Computed values

compound; case; method; remark; result
CH3CH2C on N-terminated ε-TaN(10-11); -; rev-vdW-DF2; this method missed its lab check; formation energy (against CH4(g) and H2(g)) 1.30 eV
bare RuAl(110); O atom (bonded to C and Si, and to Ru of the surface) of intact adsorbed SiMe3(OMe), coverage 1.00 per nm²; PBEsol ΔSCF on r2SCAN+rVV10 geometries; "not checked against measurements; at best metastable, as a reacted form is lower"; core-level O 1s binding-energy shift (relative to O bonded to C and Si in gaseous SiMe3(OMe), after adding the adsorbate-free surface's work function) -0.16 eV
α-AlF3(01-12) at the pentacoordinated surface site; reaction Al* + 3 F* + HBr(g) → Al vacancy + AlF2Br(g) + HF(g) at a top Al atom (originally bonded to 5 F), cell area 1.92 nm²; ωB97M-V//r2SCAN+rVV10; r2SCAN+rVV10 missed its lab check on which materials etch; overall reaction energy per atom removed 5.68 eV
gaseous ZrHF2⁻; singlet, anion of: difluorohydridozirconium; PBE0-D3(BJ)//ωB97X-D3(BJ); -; electronic energy of the triplet relative to the singlet 0.05 eV
low-density amorphous InGaZnO4 (5.24 g/cm³) with an O vacancy; structure 7, 168 atoms per cell; DD-PBE0 + transition-state theory with r2SCAN prefactors; "a learned potential made the glass; not checked against measurements; corrected for the glass's own relaxation; a lower path may be missing"; "log10 of the defect's diffusivity in cm²/s (charge +2, at 100 °C) -20.4; log10 of the defect's diffusivity in cm²/s (charge +2, at 200 °C) -16.1; log10 of the defect's diffusivity in cm²/s (charge +2, at 300 °C) -13.4; log10 of the defect's diffusivity in cm²/s (charge +2, at 400 °C) -11.5"
SiO2 on Si0.75Ge0.25(110) strained to Si; "O atom (bonded to 1 H at 1.00 Å and 2 Si at 1.74 Å; bonded to the added H; 2.6 Å into the amorphous SiO2 from the interface) at interstitial H (charge +1; 3.0 Å into the amorphous SiO2 from the interface) in a stack"; r2SCAN ΔSCF on HSE06 geometries; "atoms' shifts narrowly missed their lab check; one small model of the interface"; core-level O 1s binding-energy shift (relative to the same atom without the defect) 3.57 eV
single-silanol-terminated (101) surface of α-cristobalite SiO2 with a hydroxyl density of 4.9 nm⁻²; "etch step (*O)2SiF2 + MeOH(g) → (*O)SiF2(OCH3) + *OH (MeOH breaking the Si-O back bond; once the site has reacted with 1 HF), in-plane cell area of 1.63 nm²"; HSE06-D3(BJ)//r2SCAN+rVV10; not checked against measurements; "adsorption energy before reaction (negative if bound) -0.79 eV; reaction energy (from the separated reactants to the product) -0.03 eV; reaction energy (from the separated reactants to the product, at the best site found) -0.23 eV"
bromellite (beryllium oxide); interstitial B (B_i); HSE06; "a lower state may be missing; the guest may have taken a host atom's site; this method missed its lab check"; highest stable charge 3 e